DFT results

When Heusler Co2FeGe (Fm-3m) is calculated with GGA-PBEsol, the magnetic moment per atom is 1.3 μB per atom. As measured, it has a saturation moment per atom of 1.39 μB (at 4.2 or 5 K).
We ran HSE on WRh6Sn (P4/mmm) and found that its density of states N(E) averaged over approximately E_F ± 0.4 eV is 0.408 states/eV per atom.
When Fe substituting for Cu (14-fold site) in WRuCu2Al6 (C2) (1 in 6) is calculated with r²SCAN, the density of states N(E) averaged over approximately E_F ± 0.4 eV is 0.477 states/eV per atom.
We ran rev-vdW-DF2 on Ge6TeSe3S2 (P1) (remark: doubtful) and found that its electron effective mass m* is 0.28 m_e.
We ran vdW-DF2 on Fe substituting for Pt (site 2 of 2) in Hf2Pt2Se3Te5 (P1) (1 in 4) and found that its density of states N(E) averaged over approximately E_F ± 0.4 eV is 0.337 states/eV per atom, its spin polarization P close to the Fermi level is -28.72 %, its M_tot per cell is 1.557 Bohr magnetons and its largest local spin magnetic moment μ_spin is 1.678 Bohr magnetons.
We ran GGA-PBEsol on the (100) surface of Au5Ag4 (I4/mmm) (13.0 Å film) (remark: doubtful) and found that its density of states N(E) averaged over approximately E_F ± 0.2 eV is 0.237 states/eV per atom.
We ran HSE on a neutral Ga-on-Sb antisite in Ga4N2AsSb (P-4m2) (32-atom cell, from the pure elements) (remark: doubtful: it includes the strain energy of another functional's geometry) and found that its formation energy E_f is -0.5 eV.
When the (100) surface of Ba2O (P4/nmm) (7.6 Å film) is calculated with GGA-PBEsol, the E_vac − E_F is 2.1 eV.